DFT results

Task: estimate the HSE06 hybrid DFT result for orthorhombic KO (space group No. 64) (+1.5% uniaxial strain along [100], other dimensions held).
Answer: CBM effective mass 1.11 m_e

Q: What does r2SCAN+D3(BJ) give for tetragonal RuBi$_{4}$Br$_{2}$ (space group No. 87) (+3% biaxial strain in the (110) plane) (remark: doubtful: the cells may differ in a second way, such as a distortion that only some of them made, so their differences needn't come from the stated change)?
A: The CBM effective mass is 0.64 m_e.

Task: estimate the HSE06 hybrid DFT result for monoclinic ordered Ba$_{0.5}$Sr$_{0.5}$GaF$_{5}$ (space group No. 5).
Answer: CBM effective mass 0.56 m_e

Task: estimate the GGA-PBEsol result for monoclinic Sc$_{3}$AsS$_{3}$ (space group No. 8).
Answer: CBM effective mass 2.81 m_e

Task: estimate the optB88-vdW result for monoclinic ordered Mg$_{0.5}$Zn$_{0.25}$Hg$_{0.25}$S$_{0.25}$Se$_{0.75}$ (space group No. 6) (at 2 GPa).
Answer: CBM effective mass 0.12 m_e

Q: What does r2SCAN meta-GGA give for cubic Cs$_{2}$KIrO$_{6}$ (space group No. 225)?
A: The CBM effective mass is 1.21 m_e.

Q: What does rVV10 give for cubic Xe (space group No. 229) (+2.4% shear strain between [001] and [110])?
A: The CBM effective mass is 0.36 m_e.

Task: estimate the HSE06 hybrid DFT result for Pb2SnZnS4 (space group Pm) (at 8 GPa).
Answer: CBM effective mass 0.38 m_e

Q: What does r2SCAN+rVV10 give for rhombohedral ordered Sn$_{0.25}$Ge$_{0.75}$Se$_{0.5}$Te$_{0.5}$ (space group No. 160) (-0.75% uniaxial strain along [1-100])?
A: The CBM effective mass is 0.27 m_e.

Task: estimate the r2SCAN+D3(BJ)-ATM result for C4Br4S3 (space group P-1) (+0.75% biaxial strain in the (010) plane).
Answer: CBM effective mass 1.54 m_e

Q: What does r2SCAN meta-GGA give for MgHgGe2P4 (space group I-4) (-2.4% uniaxial strain along [001]) (remark: doubtful)?
A: The CBM effective mass is 0.15 m_e.

Task: estimate the TASK result for Mg2Cd8S6TeSe3 (space group Pm) (at 4 GPa).
Answer: CBM effective mass 0.22 m_e

Task: estimate the MS2 result for monoclinic ordered Al$_{0.75}$Ga$_{0.25}$O (space group No. 5) (remark: doubtful).
Answer: CBM effective mass 0.91 m_e

Q: What does mBJ give for SrCaPb (space group Pnma) (+2.4% shear strain between [010] and [001])?
A: The CBM effective mass is 0.28 m_e.

Task: estimate the WC result for tetragonal AgBGeS$_{4}$ (space group No. 82).
Answer: CBM effective mass 0.38 m_e

Q: What does rev-vdW-DF2 give for monoclinic ordered W$_{0.5}$Mo$_{0.5}$S$_{0.5}$Se$_{1.5}$ (space group No. 12) (remark: doubtful)?
A: The CBM effective mass is 0.55 m_e.

Task: estimate the r2SCAN+rVV10 result for Al5PSb4 (space group R3m) (+0.5% biaxial strain in the (0001) plane).
Answer: CBM effective mass 0.18 m_e

Q: What does GGA-PBEsol give for rhombohedral B$_{7}$Bi$_{3}$As$_{2}$Sb$_{2}$ (space group No. 160) (remark: doubtful: the gap is so narrow that the bands may be inverted)?
A: The CBM effective mass is 0.21 m_e.

Task: estimate the optPBE-vdW result for monoclinic ordered In$_{0.125}$Ga$_{0.125}$Al$_{0.75}$Sb (space group No. 8).
Answer: CBM effective mass 0.09 m_e

Task: estimate the r2SCAN meta-GGA result for trigonal Ge$_{3}$SeTe$_{2}$ (space group No. 156).
Answer: CBM effective mass 0.23 m_e

Task: estimate the rev-vdW-DF2 result for Hf4SnS10 (space group C2/m).
Answer: CBM effective mass 0.52 m_e

Task: estimate the PBEsol+D3(BJ) result for rhombohedral CdBi$_{2}$S$_{4}$ (space group No. 166) (+1.5% uniaxial strain along [1-100]).
Answer: CBM effective mass 0.22 m_e

Q: What does HSE06 hybrid DFT give for Mg2HgSSe2 (space group Cmc21) (on the lattice of Cd2HgSSe2)?
A: The CBM effective mass is 0.20 m_e.

Q: What does DFT-LDA give for Pb8SSe7 (space group P-6m2)?
A: The CBM effective mass is 0.22 m_e.

Task: estimate the r2SCAN+D3(BJ) result for WMoAs2Br2 (space group P3m1) (-2% biaxial strain in the (0001) plane).
Answer: CBM effective mass 0.44 m_e

Q: What does GGA-PBEsol give for Hf2Ni2AlAs (space group I-42d) (-1% uniaxial strain along [001]) (remark: doubtful)?
A: The CBM effective mass is 0.61 m_e.

Task: estimate the r2SCAN meta-GGA result for Mg4SiGe3P2As6 (space group P1) (-1.5% uniaxial strain along [001]) (remark: doubtful).
Answer: CBM effective mass 0.71 m_e

Q: What does GGA-PBEsol give for monoclinic Ba$_{2}$SiSSe$_{3}$ (space group No. 11)?
A: The CBM effective mass is 0.74 m_e.

Task: estimate the r2SCAN+D3(BJ) result for SiH2Br2 (space group C2/c) (at 6 GPa).
Answer: CBM effective mass 0.47 m_e

Q: What does DFT-LDA give for rhombohedral RbK₂Cu₃P₂ (space group R3̄m, no. 166) (+0.75% axial strain in the [112̄0] direction) (remark: doubtful)?
A: The CBM effective mass is 0.42 m_e.

Q: What does rVV10 give for monoclinic C$_{4}$H$_{10}$N$_{4}$O$_{2}$ (space group No. 14) (+1.8% shear strain between [010] and [001]) (remark: doubtful)?
A: The CBM effective mass is 2.98 m_e.

Q: What does rVV10 give for triclinic C$_{8}$H$_{12}$S$_{4}$ (space group No. 2)?
A: The CBM effective mass is 2.25 m_e.